Computed values

When GeSc2Se2Te2 in Imm2, orthorhombic is calculated with DFT (PBEsol), the cell volume per atom is 25.4 Å³/atom.

When Na2NbO6Ta in P4/m, tetragonal is calculated with HSE06@PBE, the calculated band-gap energy is 3.83 eV.

We ran PBE+U on Al10KMnO17 in R3m, rhombohedral and found that its largest local spin magnetic moment μ_spin is 4.130 μB.

When C2Ge3Si3 in Pmm2, orthorhombic is calculated with DFT (PBEsol), the electronic density of states near the Fermi level (within about 0.4 eV) is 0.170 states/eV per atom.

When a 2D sheet of NiSe is calculated with DFT (PBEsol), the unit-cell parameter a is 3.797 Å, the average nearest-neighbor distance is 2.308 Å, the vertical distance between the top and bottom atoms is 2.625 Å, the minimum first-shell coordination distance d_min of Ni is 2.308 Å and the maximum first-shell Ni–neighbour separation r_max is 2.685 Å.

We ran SevenNet-0 (machine-learned potential) on Sr3HfTi2O9 in P4/mmm (+2.4% uniaxial strain along [001]) and found that its strain energy per atom is 5.792 meV/atom and its uniaxial stress (tension positive) is 5.828 GPa.

When Al2GaInSe6 in Cm, monoclinic is calculated with DFT (PBE), the mean first-shell distance ⟨R⟩ for the Se site is 2.465 Å.

We ran MACE-MPA-0 (machine-learned potential) on AlN4Nb3 in Pm-3m, cubic and found that its compression modulus is 315 GPa.

We ran PW91 on PdCuSn8 in C222 (+2.4% uniaxial strain along [100]) and found that its electronic density of states near the Fermi level (within about 0.2 eV) is 0.425 states/eV per atom.

When Y3Mn2Si3 in Cmcm is calculated with DFT (PBE), the cell volume per atom is 19.3 Å³/atom.

In the lab, unstrained BN (hexagonal, P63/mmc) shows a band gap of 6.0 eV (direct). We ran HSE06@PBE on h-BN in P63/mmc, hexagonal (+1.5% equibiaxial strain in (0001)) and found that its calculated band-gap energy is 4.68 eV.

When TiW in P3m1 is calculated with r2SCAN meta-GGA, the electronic density of states near the Fermi level (within about 0.2 eV) is 1.233 states/eV per atom.

When Ba2O6PTa in P4/mmm, tetragonal is calculated with DFT (PBEsol), the calculated band-gap energy is 0.00 eV.

We ran PET-MAD-S 1.6 (machine-learned potential) on C2SiTa in P63mc, hexagonal and found that its compression modulus is 207 GPa.

When TiPt3Si4 in Pm (+3% biaxial strain in the (001) plane) is calculated with PET-MAD-S 1.6 (machine-learned potential), the cell volume per atom is 15.7 Å³/atom.

We ran PET-MAD-S 1.6 (machine-learned potential) on ThPt2Si2 in I4/mmm (-3.6% biaxial strain in the (100) plane) and found that its lowest ω_opt(Γ) (< 0 if imaginary) is 60.96 cm^-1.